At the DFT-PBEsol level, Ir substituting for Pt in TiWCoPt (Pmmm) (1 in 8) shows a substitution energy of 0.24 eV. At the EAM (force field) level, Ti₂TaMo₃ (P3m1) shows an elastic constant C44 of 69.00 GPa, a Poisson's ratio (Hill average) of 0.315, a longitudinal speed of sound in a polycrystal of 5.492 km/s, a transverse speed of sound in a polycrystal of 2.852 km/s and an elastic Debye temperature of 372.2 K. At the MS0 level, a neutral vacancy on the O sublattice (site 5 of 8) in CdZn₇O₈ (P3m1) (64-atom supercell, elemental reference states) (remark: doubtful: it includes the strain energy of another functional's geometry) shows a defect formation energy of 3.91 eV. At the DFT (r2SCAN) level, a neutral vacancy on the Pb sublattice in PdPbF₆ (R-3m) (32-atom supercell, elemental reference states) shows a defect formation energy of 8.57 eV. At the PBEsol+D3(BJ) level, a sheet of HgHI (P1) (1 layer) shows a calculated band gap of 1.66 eV. At the hybrid DFT (HSE06) level, the (001) surface of Ti4C2O (C2/m) (9.2 Å film) shows a density of states within about 0.2 eV of the Fermi level of 0.462 states/eV per atom. At the DFT-PBEsol level, HgIn₂PbICl₃ (Cm) shows a volume of 29.6 Å³ per atom. At the DFT (r2SCAN) level, TiNb₄WC₄ (P-1) shows a density of states within about 0.4 eV of the Fermi level of 0.390 states/eV per atom. According to hybrid DFT (HSE06), Fe₂SiGe₇As₃P₅ (P1) has an onset of strong absorption (10 per μm) of 2.473 eV, a reflectance at 589 nm of 40.52 %, a refractive index at 589 nm of 4.499, an extinction coefficient at 589 nm of 0.117, a refractive index at 193 nm of 2.019 and an extinction coefficient at 193 nm of 3.342. At the AM05 level, a Sr-for-Ca substitution in Ca₂Ni₄InSb₃ (C222) (1/6 substitution) (remark: doubtful: it includes the strain energy of another functional's geometry) shows a substitution energy of -0.10 eV. According to BEEF-vdW, the (010) surface of NbW3Mo8 (Cmmm) (9.4 Å film) has a work function of 4.32 eV. According to hybrid DFT (HSE06), PdCu₄(010) (C2/m) (5.5 Å thick) (remark: doubtful) has a density of states within about 0.2 eV of the Fermi level of 0.342 states/eV per atom. At the DFT-PBEsol level, CuAl2-type Ta₂Ni (I4/mcm) shows a density of states within about 0.4 eV of the Fermi level of 0.910 states/eV per atom. At the rMS-RPBEl level, Hf₆CN (P312) shows an energy of formation of -0.67 eV per atom. According to DFT-PBEsol, Ca8Al11NiO26 (P-4) (remark: doubtful) has a calculated widest gap near the Fermi level of 1.575 eV. At the hybrid DFT (HSE06) level, Sc₅Ga₂Si (Fmmm) shows a density of states within about 0.4 eV of the Fermi level of 0.697 states/eV per atom. At the hybrid DFT (HSE06) level, a neutral Bi interstitial in BaPd₂Bi₃ (R-3m) (24-atom supercell, elemental reference states) (remark: doubtful: it includes the strain energy of another functional's geometry) shows a defect formation energy of 0.48 eV. According to hybrid DFT (HSE06), a Co-for-Pt substitution in Pt₃NiSe₈ (R-3m) (1/12 substitution) has a density of states within about 0.4 eV of the Fermi level of 0.112 states/eV per atom. According to HSE12s, Ta₂Rh₃(010) (Fdd2) (13.1 Å thick) has a work function of 4.45 eV. At the SCAN0 level, a neutral vacancy on the P sublattice (site 1 of 2) in In₃P₂As (P6₃mc) (simulation box of 36 atoms) shows a calculated widest gap near the Fermi level of 0.520 eV and a calculated gap between filled and empty levels of 0.000 eV. At the DFT-PBEsol level, RhPdAgIn (F-43m) shows a calculated band gap of 0.00 eV. According to DFT (r2SCAN), the (100) surface of RbAgInCl6 (C2) (13.8 Å film) has a mean distance to the nearest neighbour of 2.534 Å, a distance between the film's outermost nuclei of 13.55 Å and a shortest distance between two atoms of 2.345 Å. At the mBJ level, a neutral N interstitial in BaBe₂N₂ (I4/mcm) (simulation box of 30 atoms) shows a net spin moment of the cell of 1 μB and a largest spin moment on one atom of 0.320 μB. According to DFT-PBEsol, Ga3PAs2 (Pm) has a hole mass (harmonic mean over directions) of 0.119 m_e, a shear modulus (Hill average) of 46.46 GPa, a Young's modulus (Hill average) of 115.4 GPa, a Poisson's ratio (Hill average) of 0.242, a Vickers hardness (empirical estimate) of 7.016 GPa and a longitudinal speed of sound in a polycrystal of 5.245 km/s. At the revM11 level, Cu substituting for Hg in RbHg2F5 (Immm) (1 in 10) shows a calculated widest gap near the Fermi level of 8.848 eV, a calculated gap between filled and empty levels of 8.848 eV, a net spin moment of the cell of 1 μB and a largest spin moment on one atom of 0.829 μB. At the hybrid DFT (HSE06) level, a neutral vacancy on the N sublattice in TiVN (P3m1) (27-atom supercell, elemental reference states) (remark: doubtful: it includes the strain energy of another functional's geometry) shows a defect formation energy of 4.23 eV. According to optPBE-vdW, titanium disulfide (P6₃mc) has an energy of formation of -1.48 eV per atom. When TiS2 (P-3m1) is measured, the formation enthalpy is -400.8 kJ/mol (298.15 K). According to HISS, a neutral vacancy on the Ta sublattice (site 1 of 2) in Hf₃Ta₂S₅Se₅ (P3m1) (simulation box of 45 atoms) has a density of states within about 0.4 eV of the Fermi level of 0.163 states/eV per atom. At the vdW-DF2 level, Pd₆BBi₂(111) (Fm-3m) (14.5 Å thick) (remark: doubtful: it includes the strain energy of another functional's geometry) shows a surface energy of 0.45 J/m². According to SevenNet-0 (machine-learned potential), Y₅CS₅ (C2/m) has an energy of formation of -1.82 eV per atom. At the BEEF-vdW level, FePtNi₂(100) (I4/mmm) (7.3 Å thick) shows a calculated band gap of 0.00 eV. According to hybrid DFT (HSE06), a neutral vacancy on the Ga sublattice in Mg₅Rh₄Ga₂ (P-1) (simulation box of 33 atoms) has a density of states within about 0.4 eV of the Fermi level of 0.241 states/eV per atom.